First-principles data

We ran HSE06 on GaInPSb (#17) (on the lattice of InGaPAs) and found that its computed E$_{g}$^dir is 0.761 eV.